Calculated properties

At the r2SCAN+rVV10 level, the (100) face of Mn3Sb4(N2H4)2(OH)2S8 in P-1, triclinic (SbH2S termination above H, from the bulk band edges) shows an electron affinity (EA) of 3.3 eV.